Calculated properties

DFT (PBEsol) run on 2H-SiC (P63mc), started as wurtzite finished: total energy with respect to the P63mc structure = 3.38 meV/atom